Simulation summary

Formula; Space group; Case; Method; Remark; Result
Bi2S3; P21/c; -; LDA; -; lowest optical phonon at the zone centre (negative if imaginary) 20.01 cm⁻¹
Ta2GaC; R-3m; -; PET-MAD-S 1.6 (machine-learned potential); without LO-TO splitting; highest zone-center phonon 621 cm-1
LaInSb2Te6; Imm2; -; HISS; -; calculated band gap 0.00 eV
Ti2Au4Ni2B; I4/mmm; -; SevenNet-l3i5 (machine-learned potential); -; lowest optical phonon at the zone centre (negative if imaginary) -61.53 cm⁻¹
BaSrSbF; P4/nmm; on the lattice of BaSrBiF; HSE06; -; calculated smallest direct gap 1.569 eV
Sc3CoIn2; P4/mmm; -1.2% biaxial strain parallel to (110); r2SCAN; -; magnetic moment 0.10 μB/atom
TiWVC3; P3m1; (10-10)-plane biaxial strain: +1%, cell clamped out of plane; PET-OMAD-S (machine-learned potential); without LO-TO splitting; highest zone-center phonon 677 cm-1
MgCdO2; R-3m; -; SevenNet-0 (machine-learned potential); -; formation energy -1.84 eV/atom
ordered Mg0.5Hg0.5Te; P3m1; in the unit cell of CdHgTe2; HSE06; -; calculated band gap 0.94 eV
ordered Mg0.75Zn0.25Se; R-3m; -; PBEsol; -; "hole mass (harmonic mean over directions) 0.564 m_e; shear modulus (Hill average) 40.96 GPa; Young's modulus (Hill average) 102.6 GPa; elastic constant C11 123.9 GPa; elastic constant C12 43.63 GPa"
TiCu2Al; Fm-3m; -; r2SCAN; -; "electron-phonon coupling constant λ 0.282; electrons' mean free path at 300 K 7.516 nm"
BaPdLiGa; R3m; -; PET-OMat-S (machine-learned potential); -; bulk modulus 36 GPa
Ga3AsN2; Cmc21; -; HSE06; -; lowest optical phonon at the zone centre (negative if imaginary) 103.1 cm⁻¹
MoNi; P21/m; -; PET-OMat-S (machine-learned potential); without LO-TO splitting; highest zone-center phonon 278 cm-1
RbCdInBr6; P312; -; PBEsol; -; "lowest optical phonon at the zone centre (negative if imaginary) 32.30 cm⁻¹; mean electronic relative permittivity 3.303; long-wavelength refractive index (mean over directions) 1.817; birefringence (extraordinary less ordinary index) -0.175"
MgZnPb2Br8; C2/m; -; OFR2; doubtful: it includes the strain energy of another functional's geometry; energy of mixing from MgPbBr4 and ZnPbBr4 in the P2/m structure 0.593 meV/atom